* WMo3 (0001) surface (R-3m), 4.5 Å thin film: PBE (remark: doubtful) density of states within about 0.2 eV of the Fermi level 0.681 states/eV per atom
* anti-rutile dititanium nitride, neutral H interstitial defect, supercell size: 24 atoms, chemical potential limit: Ti-rich: LDA (remark: doubtful: it includes the strain energy of another functional's geometry) defect formation energy -0.91 eV
* B1 rubidium fluoride (001) surface, 17.2 Å thin film: SCAN (remark: doubtful: it includes the strain energy of another functional's geometry) surface energy 0.20 J/m²
* KCl (potassium chloride), slab model of the (001) surface, film thickness ~12 Å: HSE06 ionization potential 7.22 eV
* Sc2InAlGaN5 (C2/m): LDA (remark: doubtful) mean electron mass 0.38 electron masses
* rock-salt SrSe (Fm-3m): PBEsol lattice constant a 6.204 Å, density 4.634 g/cm³, mean distance to the nearest neighbour 3.102 Å, mean distance from Sr to its 6 nearest neighbours 3.102 Å [observed: a = 6.24 Å (NaCl type), density 4.54 g/cm³]
* ZrSe3 (zirconium triselenide) (P21/m): PBE density of states within about 0.2 eV of the Fermi level 0.105 states/eV per atom
* MgZnO2 (R3m), (11-20) surface, 4.9 Å film: PBE electron affinity 3.37 eV
* L10 CoPd: PW91 (remark: doubtful: it includes the strain energy of another functional's geometry) energy of mixing from Pd and Co in the Fm-3m structure 55.95 meV/atom
* NiAl4 (I4/m): revPBE density of states within about 0.2 eV of the Fermi level 0.409 states/eV per atom
* Cu2SnBi (11-20) surface (P-6m2), 4.2 Å thin film: MS2 (remark: doubtful) density of states within about 0.2 eV of the Fermi level 0.386 states/eV per atom
* ZrTi2Si3O12 (P1): PBE+U volume 17.2 Å³ per atom
* GaAl2N3 (11-20) surface (P-3m1), 8.7 Å thin film: r²SCAN surface energy 2.91 J/m²
* Fe3Ag (Pm-3m): PBEsol lattice constant a 3.694 Å
* W2MoCrC4 (Pmm2): LDA (remark: doubtful: it includes the strain energy of another functional's geometry) energy of formation -0.16 eV per atom
* LaNbO4 (lanthanum niobate) (I41/a), (001) surface, 11.5 Å thin film: HSE06@PBE electron affinity 2.13 eV